compound; symmetry; system; measured; functional; remark; electron affinity [eV]
caesium bromide; -; (10-10) slab, thickness ~13 Å, Rb replacing the outermost Cs atoms; -; DFT (PBEsol); -; 1.19
TaZn2N3 (100); Cmc21; t_film = 14.6 Å; -; DFT (PBEsol); -; 3.59
magnesium carbodiimide (11-20); P63/mmc; t_film = 6.5 Å; -; HSE06 hybrid DFT; -; 1.68
TiZrHfS6; Cm; ultrathin sheet, N = 2 layers; -; HLE16; -; 7.14
Ca2NCl; P63/mmc; (11-20) surface, 3.6 Å film; -; r2SCAN+D3(BJ); doubtful: the result may owe much to the strain of another method's geometry; 1.41
CsHgFCl2; P21/m; (010) surface, 11.2 Å film; -; DFT (PBEsol); -; 3.56
Zr2Se3Te; Cc; ultrathin sheet, layer number N = 1; -; DFT-LDA; -; 5.26
germanium(II) telluride; P3m1; ultrathin sheet, layer number N = 1; GeTe (R3m): electron affinity = 4.2 eV (2e+20 carriers per cm³, from Al-Al2O3-GeTe junction, tunnelling); rVV10; doubtful; 3.76